| crystal | space group | system | functional | result | experiment |
|---|---|---|---|---|---|
| monoclinic RbI5 | Cc, #9 | no spin | r2SCAN+rVV10 | theoretical min. direct gap 1.63 eV | - |
| A15 AlMo3 | Pm-3n, #223 | - | DFT-r2SCAN | cell volume per atom 15.1 Å3/atom | - |
| NaCl-type YTe | - | - | r2SCAN+rVV10 | E_f -1.54 eV atom⁻¹ | - |
| orthorhombic Zn2Pr4P2O5 | Cmce, #64 | - | DFT-r2SCAN | E_f -2.56 eV atom⁻¹ | - |
| cubic WBe4O7 | F-43m, #216 | - | DFT-r2SCAN | magnetic moment 0.00 μ_B/atom | - |
| ZnTe with a CdTe content of 10% and lithium doping of 10^19.3 cm⁻³, for a growth temperature of 1000 °C and an anion share of 1 | - | - | VASP (PBEsol with hybrid band edges) | log10 of the free hole concentration p in cm⁻³ 18.68; common logarithm of the compensating charge per cubic centimetre 18.83; dopant supersaturation -0.341 eV | - |
| monoclinic TaNaTe2 | Cm, #8 | - | r2SCAN+rVV10 | theoretical density 7.38 g/cm3; ΔE vs. competing phases 60 meV per atom; cohesive energy (E_coh) 4.23 eV atom⁻¹ | - |
| CdTe with 10^16.8 phosphorus dopant atoms per cubic centimetre, synthesized at 480 °C with the anion share set to 0.42 | - | - | Our DFT code (r2SCAN) | log10 of the free hole concentration p in cm⁻³ 16.78; log10 of the solubility limit in cm⁻³ 18.33; dopant supersaturation -0.440 eV | - |
| YMn2Si2 | I4/mmm | - | DFT-r2SCAN | theoretical density 5.36 g/cm3; ΔE vs. competing phases -49 meV per atom; cohesive energy (E_coh) 4.61 eV atom⁻¹; D(EF) 0.38 per eV per atom | density 5.18 g/cm³ (ThCr2Si2 type, powder, 293 K, from lattice constants, neutron diffraction) |
| tetragonal Tm2BCN | I4mm, #107 | - | DFT-r2SCAN | theoretical density 9.60 g/cm3; D(EF) 0.198 per eV per atom | - |
| rhombohedral Bi2KTe4 | R-3m, #166 | - | DFT-r2SCAN | theoretical density 6.33 g/cm3; cohesive energy (E_coh) 2.49 eV atom⁻¹; D(EF) 0.75 per eV per atom | - |
| orthorhombic Cu2BaS2 | - | - | r2SCAN+rVV10 | magnetic moment 0.00 μ_B/atom | - |